Simulation summary

| Compound | Method | Remark | Interstitial N migration energy along [001] [eV] | Interstitial N migration energy along [1-50] [eV] |
|---|---|---|---|---|
| N diffusion along the Σ13 symmetric tilt grain boundary of bcc Mo with boundary plane (510) and tilt axis [001] | r2SCAN | this method missed its lab check | 0.76 | 2.36 |